First-principles data

pyrite-type SiP2 [Pa-3]; HSE06+SOC; undoped carriers of each sign (300 K): 4.2e+20 per cm³; undoped carriers of each sign (600 K): 4.4e+20 per cm³; undoped carriers of each sign (900 K): 4.8e+20 per cm³
strontium gallium telluride (SrGa$_2$Te$_4$) [I422, no. 97]; r2SCAN+SOC (remark: The undoped crystal's own electrons and holes change the coefficient by 10 μV/K or more up to 10¹⁸ per cm³ at 600 K and up to 10¹⁹ at 900 K, and the second set's often at heavier doping and lower temperature too. Those values, of which some even have their sign reversed, hang on the gap, and on giving electrons and holes the same relaxation time. r2SCAN usually makes a gap too narrow. HSE06 gives these bands a gap of 0.71 eV); undoped carriers of each sign (300 K): 3e+15 per cm³; undoped carriers of each sign (600 K): 4.5e+17 per cm³; undoped carriers of each sign (900 K): 3.3e+18 per cm³
calcium magnesium germanide (CaMgGe) [Pnma, no. 62]; r2SCAN+SOC (remark: The undoped crystal's own electrons and holes change the coefficient by 10 μV/K or more up to 10¹⁸ per cm³ at 300 K, up to 10¹⁹ at 600 K and up to 10²⁰ at 900 K, and the second set's often at heavier doping and lower temperature too. Those values, of which some even have their sign reversed, hang on the gap, and on giving electrons and holes the same relaxation time. r2SCAN usually makes a gap too narrow. HSE06 gives these bands a gap of 0.27 eV); undoped carriers of each sign (300 K): 4.8e+17 per cm³; undoped carriers of each sign (600 K): 8.5e+18 per cm³; undoped carriers of each sign (900 K): 3.3e+19 per cm³
thallium aluminum selenide (TlAlSe$_2$) [I4/mcm, no. 140]; r2SCAN+SOC (remark: The undoped crystal's own electrons and holes change the coefficient by 10 μV/K or more up to 10¹⁸ per cm³ at 600 K and up to 10¹⁹ at 900 K, and the second set's often at heavier doping and lower temperature too. Those values hang on the gap, and on giving electrons and holes the same relaxation time. r2SCAN usually makes a gap too narrow. HSE06 gives these bands a gap of 0.79 eV); undoped carriers of each sign (600 K): 8.3e+16 per cm³; undoped carriers of each sign (900 K): 1.2e+18 per cm³